According to HSE06, Sn on Ga's site with added F near the interface of amorphous Al2O3 on amorphous InGaZnO4 (0.6 Å into the amorphous InGaZnO4 from interface 1) (remark: one site in one model; includes a wider rearrangement of the stack; not checked against measurements) has a binding energy (positive if bound) relative to a free F atom (charge +1 before and after) of 0.71 eV and a binding energy (positive if bound) relative to a free F atom (Fermi level at the VBM of amorphous InGaZnO4) of 2.12 eV.
According to HSE06, near-interface Sn_Ga with added F in a-SiO₂/a-InGaZnO₄ (model 2) (6.3 Å from interface 1 on the amorphous InGaZnO₄ side) (remark: one site in one model; includes a wider rearrangement of the stack; not checked against measurements) has a binding energy (positive if bound) relative to a free F atom (Fermi level at the VBM of amorphous InGaZnO4) of 1.45 eV, a binding energy (positive if bound) relative to a free F atom (Fermi level at mid-gap of amorphous InGaZnO4) of 2.76 eV and a binding energy (positive if bound) relative to a free F atom (Fermi level at the CBM of amorphous InGaZnO4) of 4.07 eV.